HBr adsorbed on the clean β-Si3N4(10-10) surface, coverage 0.76 per nm², reacted: split into Br (on Si) and H (on N), 1 Br-H bond opened by ωB97M-V//r2SCAN+rVV10 (remark: not checked against measurements; other products may be lower) -> reactive adsorption energy from the gas (negative if exothermic) -4.25 eV